First-principles data

* bare NiSi(010), in the setting Pnma, whose b is the shortest axis, surface Si atom (bonded to 4 Ni and Si, and to Cl and Mo of the adsorbate; level with the adsorbate-free surface's top heavy atom) beside intact adsorbed MoCl5, coverage 0.89 per nm²: r²SCAN+rVV10 (remark: the thin slab distorts; the surface is metastable, as it has a lower form; partly dissociated, with a bond stretched by over 18%; at best metastable, as a reacted form is lower) length of the shortest silicon–nickel bond 2.29 Å, maximum bond distance r_max(Si–Ni) 2.41 Å, silicon–silicon bond length 2.43 Å, distance from surface Si to the bonded Cl atom of the adsorbate 2.21 Å, distance from surface Si to the bonded Mo atom of the adsorbate 2.90 Å